According to DFT-PBEsol, the (211) MgZrRh$_2$ surface (Fm-3m, cubic) has a γ$_{surf}$ of 2.17 J/m^2. According to r²SCAN+rVV10, the (120) Zn$_4$Sb$_2$Te$_3$ surface (P222$_1$, orthorhombic) has a γ$_{surf}$ of 0.40 J/m^2. According to r²SCAN+rVV10, the (11-20) tellurium hexafluoride surface (R-3, rhombohedral) has a γ$_{surf}$ of 0.13 J/m^2. According to DFT-r2SCAN, the (312) La$_2$Si surface (I4/mcm, tetragonal) has a γ$_{surf}$ of 0.79 J/m^2. According to r²SCAN+rVV10, the (10-2) Sc$_3$RuBr$_4$ surface (P2$_1$/m, monoclinic) has a γ$_{surf}$ of 0.16 J/m^2. According to DFT-r2SCAN, the (001) T2-phase Ta$_5$GeB$_2$ surface has a γ$_{surf}$ of 2.66 J/m^2. According to DFT-r2SCAN, the (110) Li$_6$Zn$_3$Ga$_2$WS$_{12}$ surface (P222, orthorhombic) has a γ$_{surf}$ of 0.45 J/m^2. At the DFT-r2SCAN level, the (131) MgPd$_4$ surface (Cmmm, orthorhombic) shows a γ$_{surf}$ of 1.53 J/m^2.